Computed values

Q: What does HSE06-D3(BJ)//r2SCAN+rVV10 give for the reaction Hf* + 4 F* + 2 SiBr4(g) → Hf vacancy + HfF2Br2(g) + 2 SiFBr3(g) at a top Hf atom (originally bonded to 6 F) on amorphous HfF4 (1.39 nm² cell) (remark: r2SCAN+rVV10 missed its lab check on which materials etch; one site of one small amorphous model)?
A: The overall energy of reaction per atom etched is 2.13 eV.

Q: What does PBEsol (partly with r2SCAN force constants) + T-matrix and Boltzmann transport give for chromium at a substitutional site (CrC) in C [Fd3̄m] (neutral defect with 2 unpaired electrons, concentration 1 × 10²⁰ cm⁻³) (remark: the same calculation in r2SCAN missed its lab check; leaves out scattering by the defect's spin or reorientation; from a small supercell, whose images affect the defect strongly)?
A: The lattice thermal conductivity at 300 K with defect scattering from the mass difference only is 707 W/(m·K) and the κ_L (300 K, defect IFC perturbation only) is 736 W/(m·K).

Task: estimate the rev-vdW-DF2 result for RuI adsorbed on Al-terminated RuAl(100).
Answer: Bader charge on the adsorbate (net) -2.22 e, adsorbate-induced work function change, one adsorbate per 1.07 nm² 1.41 eV and highest harmonic wavenumber of the adsorbate 268 cm-1

Q: What does r²SCAN give for a free-standing (110) slab, 0.99 nm thick, of CuAl₂ [I4/mcm] (9 atomic layers, Al termination on both faces, as-cut d_12 = 1.35 Å to the subsurface Al layer, ordered H overlayer on the top face, coverage 4.9 atoms nm⁻², T = 300 K, I ∥ [001], atomic-sphere projection)?
A: The ballistic conductance projected onto layer 6 from the top (Al), normalised to the total is 5.0 %, the ballistic conductance projected onto layer 7 from the top (Cu), normalised to the total is 27.6 %, the ballistic conductance projected onto layer 8 from the top (Al), normalised to the total is 4.6 % and the ballistic conductance projected onto layer 9 from the top (Al), normalised to the total is 11.1 %.

Q: What does LAK on r2SCAN geometries give for an O atom (bonded to 1 In, 1 Ga and 1 Zn; 2.81 Å from the defect) at interstitial H (charge +1; as a hydroxyl; nearest metals Zn at 2.5 Å, Zn at 2.6 Å, In at 2.8 Å, Zn at 2.8 Å and Zn at 2.9 Å) in amorphous phase of In-Ga-Zn-O with 1:1:2 cation stoichiometry (remark: such values missed their lab check; a learned potential made the glass)?
A: The ¹⁷O quadrupole coupling constant (C_Q) is 5.72 MHz.

Q: What does DLPNO-CCSD(T)/CBS//B3LYP-D4 plus ωB97M-V/SMD solvation give for the aqueous cleavage of the Si-O bond of Si(OH)3-OPO(OH)2 (a cluster model of phosphosilicate glass) by water (3 further explicit waters, in pure water, associative path) (remark: this method missed its lab check)?
A: The activation free energy at 25 °C (largest rise from the reactants or any earlier minimum) is 48.7 kJ mol⁻¹ and the log10 of the Eyring rate constant per bond (s⁻¹) in pure water at 25 °C is 4.3.

Q: What does RPBE//r2SCAN+rVV10 give for the reaction Ga* + SiF4(g) → [1 Si in Ga's place, with 1 F adsorbed]* + GaF3(g) at a top Ga atom (originally bonded to 3 O) on bare (010) surface of β-Ga₂O₃ (1.37 nm² slab cell) (remark: not checked against measurements; the surface is metastable, as it has a lower form)?
A: The reaction energy for the conversion step is 0.17 eV.

Task: estimate the scalar-relativistic MP2 result for a free pair of neutral zinc atoms (lowest-energy state found, classical scattering from the repulsive branch, as a function of c.m. collision energy) (remark: not checked against measurements).
Answer: momentum-transfer cross section at 100 eV 3.63 Å²

Q: What does PBEsol on r2SCAN+rVV10 geometries give for a polar tetragonal (P4mm) BaTiO₃(001) slab between the (001) faces of two short-circuited platinum electrodes (ferroelectric thickness 17 cation layers, TiO₂ terminal planes, -3% strain along both in-plane axes, fcc platinum contacts strained to match the film, ideally abrupt interfaces, one domain) (remark: the same calculation in HSE06 missed its lab check; a band edge is near the Fermi level in r2SCAN+rVV10, so carriers may spill into the film)?
A: The electron barrier Φ_e at the interface with negative bound polarization charge is 0.49 eV, the electron SBH at the interface on the head side of the polarization vector is -0.12 eV, the E_F − E_V at the interface that the polarisation points away from is 1.39 eV and the p-type SBH (polarization into the interface) is 2.00 eV.

Task: estimate the rev-vdW-DF2//r2SCAN+rVV10 result for the reaction Ru(EtCp)(dmpd) → Ru(dmpd)* + EtCp* (Ru(EtCp)(dmpd) = (2,4-dimethylpentadienyl)(ethylcyclopentadienyl)ruthenium) at a full inhibitor layer of acetic acid (bound by AcOH → C2H3O2* + ½ H2; 5.6 per nm²) on pristine (100) surface of TiN (in-plane cell area 1.78 nm²) (remark: not checked against measurements; a surface atom is drawn up, over an unknown barrier; from a constrained structure, not a true saddle; its electronic state is in doubt).
Answer: saddle-point energy relative to the isolated reactants 6.50 eV, activation energy from the adsorbed state 6.96 eV and shift of the transition-state energy by the inhibitor, inhibited less uninhibited surface, each at its best site 5.88 eV

Q: What does r2SCAN+rVV10 give for the reaction SiH2(g) → SiH2* (addition to dangling bonds; one Si atom bonds to the bare site) at a bare Si atom on 4H-SiC(0001), otherwise H-terminated (H* on an Si next to the site, 0.98 nm² cell) (remark: a structure isn't fully relaxed)?
A: The zero-point vibrational contribution to the energy of reaction, with the separated reactants as the zero of energy and the product as the final state is 0.12 eV.

Task: estimate the HSE06 ΔSCF on r2SCAN+rVV10 geometries result for a C atom (in C9H24HfN3; bonded to 3 H and N; C-N 1.46 Å; one of 2 alike) of the adsorbed product of the step N-H* + Hf(NEtMe)4 → N-Hf(NEtMe)3* + HNEtMe on (0001) face of beta-Si₃N₄ bearing 6.0 NH₂ and 6.0 NH species per square nanometre (adsorbed at an areal density of 0.67/nm²) (remark: its lab check passed, but had no case like this; the product may have lower forms).
Answer: C 1s XPS peak position on a binding-energy scale zeroed at the adsorbate-free surface's vacuum level and calibrated with one measured line 289.16 eV

Q: What does ωB97M-V/C-PCM//B3LYP-D4 give for the aqueous cleavage of the In-O bond of InF2(H2O)-OIn(OH)2(H2O) (a cluster model of In2O3) by HF with H3O⁺ (3 further explicit waters, etchant at 1 mol/L, its parts already together, an alternative to the lowest path found, a path on which the metal first binds the new group) (remark: this method missed its lab check; the metal has fewer neighbors than in many solids, so may react far more easily than its film; the metal may hold too few waters; ωB97M-V's barriers on metals are below measured ones; forms with a further bridge, which can be much lower, were left out)?
A: The activation free energy at 25 °C (largest rise from the reactants or any earlier minimum) is 99.1 kJ mol⁻¹.

Task: estimate the optB88-vdW//r2SCAN+rVV10 result for the reaction Mo(cht)(CO)3 → Mo(cht)(CO)3* (between the inhibitors; Mo(cht)(CO)3 = tricarbonyl(cycloheptatriene)molybdenum) at a full inhibitor layer of ethanol (bound by EtOH → C2H5O* + ½ H2; 5.9 per nm²), less one molecule per cell, on bare Mo(110) (1.54 nm² cell) (remark: not checked against measurements; the inhibitors move aside, over an unknown barrier; the reference layer relaxed to a lower form; the top may be a constrained point on the way into the layer).
Answer: saddle-point energy relative to the isolated reactants 0.60 eV and activation energy from the adsorbed state 1.31 eV

Task: estimate the r²SCAN result for carbon substituted for silicon at the coherent interface between C54-phase TiSi₂(001) and oxygen-terminated alpha-quartz SiO₂(0001) (most stable site, one solute atom per 0.59 nm², matched at 1:1 surface cells, rotated by 0.1°, SiO2 strained by -2.9% and -3.4%, with a the shortest axis and c the longest) (remark: an idealized interface, with no sites tried inside the SiO2).
Answer: closest C-Si separation at the solute atom 1.82 Å, closest C-Ti separation at the solute atom 2.02 Å, Bader charge of solute C -2.19 e and V_Voronoi of the C solute 11.0 Å³

Q: What does r²SCAN give for charge-compensated Y/Si co-doped polar orthorhombic ZrO₂ (Pca2_1) with Y on 6.25% and Si on 3.12% of cation sites and vacancies on 1.56% of O sites (σ = 0, Zr₂₉Y₂SiO₆₃ SQS (one configuration), homogeneous P reversal through Pbcm, O anions traversing the metal planes) (remark: the same calculation in r2SCAN+rVV10 missed its lab check; real films switch at far lower fields)?
A: The intrinsic coercive field for forward switching, from the steepest slope of the energy path is 17.5 MV/cm and the theoretical intrinsic coercivity from the steepest slope of the polarization-reversal path, backward is 18.6 MV/cm.